Simulation summary

According to RPBE//r2SCAN+rVV10, the etch step (*Ge)GeBr3 + Br2(g) → *GeBr + GeBr4(g) (Br2 breaking the last Ge-Ge back bond; once the site has reacted with 2 HBr) on Ge(111) covered by 1 ML H (one per top Ge atom) (surface unit cell of 1.25 nm²) (remark: not checked against measurements) has an adsorption energy of the reactant in the initial state, negative when bound of 0.12 eV and a reaction energy ΔE = E(separated products) − E(separated reactants) of -2.17 eV.

According to rev-vdW-DF2, iodine adatom on the silicon-terminated Mo5Si3(110) surface has a change in zero-point energy upon adsorption of 0.02 eV, a net Bader charge of the adsorbate of -0.34 e, an adsorption-induced work function shift Δφ for a surface area of 1.01 nm² per adsorbate of -0.07 eV and a top harmonic vibrational frequency of the adsorbed species of 128 1/cm.

At the r2SCAN on HSE06 geometries level, a Pd dopant on an Al site in AlN (charge +1, spin 1, about C3v symmetry, nucleus: N with 3 Al at 1.88 to 1.91 Å and 1 Pd at 2.04 Å, 2.04 Å from the atom with the most spin, mean of 3 alike) (remark: in a test radical the isotropic part was over 25% off the all-electron value) shows an isotropic ¹⁴N hfcc of 13.3 MHz and an axial part b of the ¹⁴N hyperfine interaction (A∥ = a_iso + 2b) of 6.40 MHz.

At the TASK level, C on As's site with added H near the interface of Al2O3 on As-terminated In0.5Ga0.5As(001) (d = 3.8 Å into In0.5Ga0.5As, interface 1: upper As-term. In0.5Ga0.5As(001)/Al2O3) (remark: one site in one model; shallow levels aren't counted) shows a charge state with the lowest formation energy at every Fermi level in the In0.5Ga0.5As gap of 0.00 e.

According to LAK on r2SCAN geometries, an O atom (bonded to 4 In; 2.63 Å from the defect) at interstitial H (charge -1; as a hydroxyl; nearest metals Zn at 2.5 Å, In at 2.6 Å, In at 2.8 Å, In at 2.9 Å and In at 3.3 Å) in amorphous 10:1:1 indium-gallium-zinc oxide (remark: such values missed their lab check; a learned potential made the glass; it may ionize in a larger cell; metals trap two of the electrons, and in HSE06 such forms are almost never as stable as charge +1) has a ¹⁷O QCC (C_Q) of 2.67 MHz.

According to ωB97M-V/C-PCM//B3LYP-D4, the aqueous oxidation of the Si-H bond of Si(SiH3)3-H (a cluster model of silicon) by H2O2 (1 further explicit water, etchant at 1 mol/L, multistep oxidation) (remark: this method missed its lab check) has a relative Gibbs energy of the pre-reactive complex (25 °C, separated reactants as zero) of 35.0 kJ mol⁻¹, a Gibbs free energy change at 25 °C from the separated reactants to transition state 1 (Si-O bond-forming step) of 153.4 kJ mol⁻¹, a G(adduct intermediate) − G(separated reactants) at 25 °C of 149.1 kJ mol⁻¹, a ΔG‡ of TS2 measured from the separated reactants at 25 °C (H–O formation with Si–H and O–O scission) of 164.5 kJ mol⁻¹ and a Gibbs free energy change from the separated reactants to the product complex at 25 °C of -374.1 kJ mol⁻¹.

According to LAK on r2SCAN geometries, an O atom (neighbours Zn at 2.04 Å (which has 4 O), In at 2.17 Å (5 O), In at 2.18 Å (5 O), In at 2.50 Å (5 O); 2.21 Å from the defect) at an O vacancy (charge +2; the missing O was bonded to 3 In and 1 Zn; nearest metals Zn at 2.1 Å, In at 2.4 Å, In at 2.5 Å, In at 3.0 Å and Zn at 3.7 Å) in amorphous In-Zn oxide (In:Zn = 2:1) (remark: such values missed their lab check; a learned potential made the glass; includes a lasting rearrangement of the glass) has a ¹⁷O QCC (C_Q) of 1.70 MHz and an electric-field-gradient (EFG) asymmetry η of 0.48.

At the HSE06 level, Ni on Ti's site in tetragonal SrTiO3 (I4/mcm) (net spin 1 μB at charge -1 and 2 μB at charge -2) (remark: one charge is never the lowest (negative U); a lower electronic state was found; depends on the cell's size; may include a distortion of the host itself; such barriers missed their lab check, and real ones can be far lower) shows a classical electron-capture energy barrier from the crossing of the configuration-coordinate curves, initial charge -1 of 0.27 eV, an Eb (Marcus), electron capture, q = -1 of 0.35 eV, a classical barrier for hole capture at charge state -2 (configuration-coordinate diagram) of 0.01 eV and a ΔEb for h⁺ capture (Marcus), initial charge state -2 of 0.02 eV.